DFT results

Calculations on an ordered monolayer of the thiol C12H23F3S (R-SH → RS* + ½ H2, R = 12,12,12-trifluorododecyl) on bare (100)-oriented copper surface (grafting density 4.51 molecules/nm², 2 per simulation cell) with rev-vdW-DF2 (remark: this kind of calculation missed its lab check; without the metal adatoms that real thiolates bind) yield a monolayer thickness (top atom of the uncoated surface to top atom of the molecules, excluding H) of 15.6 angstrom.